r²SCAN+rVV10 predicts that LiSr2TcH6 in Fm-3m has a formation enthalpy of -0.61 eV atom⁻¹.